Calculated properties

C4H6NiO6 in P2_1/c | r2SCAN+U+rVV10 | conduction-band effective mass at 8° from the a axis: 10 mₑ | electron effective mass along the b axis: 30 mₑ | electron effective mass along a direction 8° from the reciprocal axis c*: 33 mₑ
Pd2Pt3Cu in C2/c | r²SCAN | average Bader volume of Pd: 14.2 Å^3 | average Bader volume of Pt: 16.2 Å^3 | average Bader volume of Cu: 10.7 Å^3
Er3Na3TeS8 in R-3m | r2SCAN shifted to the HSE06 gap | index of refraction at 589 nm for light polarized perpendicular to the c-axis: 2.94 | nc(589 nm): 2.51
GaMgTe3 in P2_1/m | r2SCAN+rVV10 | centroid of the occupied Te 5p PDOS (EF = 0): -2.86 eV